Experiment gives AgGaSe2 (I-42d) a formation enthalpy of -239.4 kJ/mol (298 K, EMF). At the r²SCAN+rVV10 level, trigonal silver gallium selenide (AgGaSe2) [No. 154] shows an E_form of -0.45 eV/atom.

At the PBE level, hexagonal osmium phosphide (Os3P) [No. 194] shows a crystallographic density D_x of 17.87 g/cm³, an E_hull (compound itself excluded from the hull) of 763 meV atom⁻¹, a cohesive energy of 6.62 eV/atom and a DOS at the Fermi level of 0.75 per eV per atom.